Computed values

crystal & space group & system & theory & tensile surface stress averaged over directions [N/m] \\
\hline
ScFe2Si2 & Pbcm & (100) surface, ending in Si over Fe & DFT (r2SCAN) & 1.4 \\